Computed values

| Crystal | Symmetry | System | Theory | Remark | Result | measured |
|---|---|---|---|---|---|---|
| Na<sub>2</sub>NiO<sub>2</sub>Rb | #139 | - | DFT-PBEsol | - | density of electronic states g(E) within roughly 0.2 eV on either side of the Fermi level 0.778 states/eV per atom; spin polarization around the Fermi energy -100 %; largest atomic spin magnetic moment 0.737 μ_B | - |
| Pb<sub>3</sub>S<sub>2</sub>Se<sub>3</sub>Sn<sub>2</sub> | #160 | (11-20)-oriented surface, 4.2 Å film | DFT (LDA) | - | ionization energy 4.88 eV | - |
| WAl12 | Im-3 | Li substituting for Al, 1 in 48 | r2SCAN+SOC | doubtful: it includes the strain energy of another functional's geometry | energy of substitution 0.51 eV | - |
| WMoSe2Te2 | - | sheet | DFT-PBEsol | - | calculated widest gap in the density of states around E<sub>F</sub> 1.162 eV; calculated highest occupied to lowest unoccupied eigenvalue gap 1.162 eV | - |
| Cu<sub>2</sub>Pd<sub>3</sub>Sr | #191 | - | DFT-r2SCAN | - | length of lattice vector a 5.458 angstrom; c-axis length 4.068 angstrom; mass density 8.446 g/cm³; mean NN distance 2.670 angstrom; mean bond length at the Cu site for 6-fold coordination 2.573 angstrom | - |
| Cd<sub>4</sub>F<sub>6</sub>O | #137 | - | DFT-HSE06 | - | calculated widest gap in the density of states around E<sub>F</sub> 3.692 eV; calculated highest occupied to lowest unoccupied eigenvalue gap 3.692 eV | - |
| stannite-type CdCu<sub>2</sub>SiTe<sub>4</sub> | - | Ti substituting for Cu (Ti<sub>Cu</sub>), 1 in 8 | DFT-r2SCAN | - | length of lattice vector a 6.203 angstrom; c-axis length 11.94 angstrom; mean dopant–neighbour distance over the 4 closest atoms 2.745 angstrom; per-atom volume change ΔV/V<sub>0</sub> 2.524 % | - |
| Ca<sub>2</sub>Sc<sub>3</sub>Se<sub>6</sub> | #12 | - | DFT-r2SCAN | - | Debye characteristic temperature from elastic data 339.0 K | - |
| Sn | Pa-3 | (110) surface, 8.5 Å film | DFT-HSE06 | doubtful: it includes the strain energy of another functional's geometry | surface energy per unit area 0.35 J/m^2 | Sn (I41/amd): mean surface energy 0.685 J/m² (solid-vapour, at the melting point) |
| Fe<sub>2</sub>Ge | - | (10-10)-cut slab, about 11 Å thick, with Co for the outermost Fe | DFT-PBEsol | - | vacuum work function 4.76 eV | - |
| CaF2-type NiSi<sub>2</sub> | - | Pb substituting for Ni (Pb<sub>Ni</sub>), 1 in 16 | DFT-HSE06 | - | energy of substitution 6.70 eV | - |
| Cs<sub>3</sub>I<sub>6</sub>La | #84 | Cl substituting for I (Cl<sub>I</sub>) (5-fold site), 1 in 24 | DFT (LDA) | doubtful: it includes the strain energy of another functional's geometry | energy of substitution -0.65 eV | - |
| Ca<sub>2</sub>GeNb<sub>2</sub>Sn | #63 | - | DFT-HSE06 | doubtful: it includes the strain energy of another functional's geometry | heat of formation -0.37 eV/atom | - |
| Ni<sub>3</sub>Ta<sub>2</sub>Zn | #194 | (10-10)-oriented surface, 8.4 Å film | HSEsol | - | vacuum work function 4.40 eV | - |
| F<sub>6</sub>KOs | #148 | (11-20)-oriented surface, 7.5 Å film | DFT-r2SCAN | - | mean NN distance 2.005 angstrom; geometric slab thickness excluding atomic radii 6.797 angstrom; smallest interatomic separation 1.883 angstrom | - |
| Al<sub>2</sub>Mg<sub>2</sub>Se<sub>5</sub> | #164 | Zn substituting for Al (Zn<sub>Al</sub>), 1 in 8 | r2SCAN+D3(BJ) | - | length of lattice vector a 3.848 angstrom; c-axis length 16.04 angstrom; mean dopant–neighbour distance over the 4 closest atoms 2.446 angstrom; per-atom volume change ΔV/V<sub>0</sub> -0.299 % | - |
| K4ZnSb2 | R-3m | - | DFT-PBEsol | - | calculated minimum direct energy gap 0.970 eV | - |
| AlHfInTi | #99 | - | SG4 | - | density of electronic states g(E) within roughly 0.4 eV on either side of the Fermi level 0.763 states/eV per atom | - |
| Ag<sub>4</sub>BaLa<sub>3</sub> | #123 | - | DFT-PBEsol | - | density of electronic states g(E) within roughly 0.4 eV on either side of the Fermi level 0.991 states/eV per atom | - |
| YCu3Ga2 | P63/mmc | (10-10) surface, 3.5 Å film | DFT-r2SCAN | - | mean NN distance 2.485 angstrom; geometric slab thickness excluding atomic radii 2.162 angstrom; smallest interatomic separation 2.384 angstrom | - |
| Ti3NbCo4Si4 | Pm | - | DFT-r2SCAN | - | atomic volume 14.5 Å³/atom | - |
| F<sub>2</sub>Fe | - | (001)-cut slab, about 10 Å thick, with H for the outermost F | HSE12s | - | largest atomic spin magnetic moment 3.694 μ_B | - |
| Co2ZrSi2 | I4/mmm | Sc substituting for Co, 1 in 10 | DFT-HSE06 | - | energy of substitution 2.09 eV | - |
| GeSe<sub>11</sub>Ta<sub>6</sub> | #143 | far pair | r2SCAN+D3(BJ) | - | d<sub>min</sub>(Ge–Ge) 4.906 angstrom | - |
| D019 Al<sub>3</sub>Y | #194 | Ga substituting for Al (Ga<sub>Al</sub>), 1 in 18 | DFT-r2SCAN | - | density of electronic states g(E) within roughly 0.4 eV on either side of the Fermi level 0.301 states/eV per atom | - |
| Ta3In | P4/mmm | (110) surface, 7.2 Å film | DFT-PBEsol | - | density of electronic states g(E) within roughly 0.2 eV on either side of the Fermi level 0.965 states/eV per atom | - |
| At<sub>3</sub>IN<sub>4</sub>Zr<sub>4</sub> | #42 | - | r2SCAN+rVV10 | doubtful: it includes the strain energy of another functional's geometry | ZrNAt–ZrNI mixing energy (Pmmn endmembers as reference) -0.112 meV per atom | - |
| AlLa<sub>2</sub>Si | #11 | (100)-oriented surface, 11.7 Å film | DFT-HSE06 | - | vacuum work function 3.53 eV | - |
| Sc3MnS6 | R3 | Hf substituting for Sc (site 1 of 3), 1 in 9 | DFT-PBEsol | - | spin polarization around the Fermi energy 81.41 %; total spin magnetic moment of the cell 13 μ_B; largest atomic spin magnetic moment 3.909 μ_B | - |
| Ti2NbSb | P4/mmm | (110) surface, 12.2 Å film | DFT-HSE06 | doubtful: it includes the strain energy of another functional's geometry | surface energy per unit area 1.53 J/m^2 | - |
| LaInZnSe3 | P21/m | - | DFT-PBEsol | - | atomic volume 28.8 Å³/atom | - |
| Pb<sub>7</sub>STe<sub>6</sub> | #12 | - | DFT-r2SCAN | - | length of lattice vector a 7.905 angstrom; lattice constant b 4.564 angstrom; c-axis length 26.19 angstrom | - |